First-principles data

* Mo(110), with half a layer of O in threefold hollows (2×1), then modified (added Cl: 7.2 per nm²), recoil ejection of Cl from the surface, kick along the outward normal to the Cl atom, which has 3 Cl-Mo bonds to the surface and is outermost, 1.12 nm² cell at 0 K, one trajectory after a recoil of 3.317 eV: r2SCAN molecular dynamics (remark: the fragment may still share charge with the slab where its flight was stopped) maximum restoring force on the Cl atom 1.53 eV/Å, displacement of Cl along the outward surface normal at the maximum restoring force 0.66 Å, trajectory angle to the surface normal upon detachment of the chlorine 17 degrees, kinetic energy of Cl parallel to the surface at the moment of escape 0.06 eV, substrate kinetic energy as the chlorine atom escapes from the surface 0.17 eV, maximum substrate atom displacement at the moment of Cl escape 0.29 Å